Simulation summary

Sc4Ga4Ti7GeNb4Sb4O48 (Cm), gap: HSE06, wavelength: 193, period: 100, width: 30, height: 150 by an index that was given by hand (remark: a lower bound, with an index that was given by hand) → WGP extinction ratio at 193 nm 64.4 dB
copper aluminum oxide CuAl2O4 (I4_1/amd) by Boltzmann equation in r2SCAN+U → relative contribution of phonon coherences to the lattice thermal conductivity at room temperature (BTE, r2SCAN+U) 12.63 %, average phonon linewidth-to-frequency ratio at room temperature from the Boltzmann transport equation with r2SCAN+U 2.58 %
ScHf3B2BiS (P3m1), spin-orbit: if heavy by Ziman's formula (on r2SCAN's electron-phonon coupling, with PBEsol's spin-orbit correction) → relative increase in electron-phonon resistivity with temperature at room temperature in r²SCAN (spin-orbit correction included, if any) 0.390 % per K
rubidium scandium tantalum oxide RbSc2TaO6 (R-3), gap: HSE06, wavelength: 589, thickness: 500 by r2SCAN with independent particles and HSE06's gap, at long wavelengths → long-wavelength refractive index (IPA) 1.77, IPA birefringence Δn(0) in the static limit 0.165
indium chromium oxide InCrO3 (R-3), temperature: 300 by Boltzmann equation in r2SCAN (remark: without scattering by spins) → average κ_L (r2SCAN, 300 K) 15.3 W/mK, worst-direction phonon thermal conductivity k_ph at room temperature (Boltzmann transport, r2SCAN) 14.95 W/mK, lattice thermal conductivity anisotropy ratio κ_max/κ_min at room temperature (BTE, r2SCAN) 1.08
tantalum vanadium oxide Ta2V4O9 (P3c1) by r2SCAN+U → phonon mean free path at 50% cumulative lattice thermal conductivity at room temperature (BTE, r2SCAN+U) 121.8 nm, r2SCAN+U BTE 4ph share of heat-carrying phonon scattering at room temperature 2.8 %, fraction of bulk lattice thermal conductivity retained at a grain size of 50 nm (300 K, r2SCAN+U) 35 %
Zn3Ag6PdRhRu4Ge2Si (P4mm) by DFT-PBEsol → phonon-limited electrical resistivity at room temperature in the lowest-resistivity direction 6.75 micro-ohm cm, ratio of the largest to the smallest principal resistivity 10.21, phonon-limited electrical resistivity at 77 K from the Ziman formula 1.62 micro-ohm cm, relative temperature coefficient of the electron-phonon resistivity, d(ln ρ)/dT, at room temperature 0.359 % per K, Drude relaxation time at room temperature 18.4 fs, ħω_p (PBEsol) 5.24 eV
K3Ba2P (R-3m) by DFT-r2SCAN → ΔE_f -0.52 eV atom⁻¹
Ti3ON(10-17) (R-3) by DFT-r2SCAN → work function 3.40 eV
copper platinum oxide Cu2PtO3 (Cccm) by r2SCAN+U → B_0 174 GPa
magnesium nickel oxide Mg4NiO5 (I4/mmm), temperature: 300 by r2SCAN+U → r2SCAN+U BTE 4ph share of heat-carrying phonon scattering at room temperature 6.0 %, phonon mean free path at 50% cumulative lattice thermal conductivity at room temperature (BTE, r2SCAN+U) 80.4 nm, enhancement of lattice thermal conductivity by isotopic purification at room temperature (r2SCAN+U) 6.6 %
Mg3Ti2AlB12 (P6mm), (0001) surface by DFT-r2SCAN → specific surface energy 1.96 J/m2